Q: What does r2SCAN+U give for Au₂FeCuO₆ (C2/c)?
A: The elastic stiffness C44 is 71.9 GPa, the elastic stiffness C55 is 90.9 GPa, the elastic stiffness C66 is 82.0 GPa, the elastic stiffness C15 is 5.4 GPa, the elastic stiffness C25 is 8.6 GPa and the elastic stiffness C35 is 7.1 GPa.